Computed values

| Compound | Symmetry | System | Functional | Volume [Å³ per atom] |
|---|---|---|---|---|
| SiSn | P-4m2 | - | r2SCAN meta-GGA | 27 |
| Sn2Cd2MgSe5 | R3m | R3m order with 20% unlike pairs | PET-OMAD-S (machine-learned potential) | 24 |
| C3ClBrTe3 | P2_1/c | at 4 GPa | rVV10 | 22 |
| InZnRbCl6 | P312 | - | optPBE-vdW | 30 |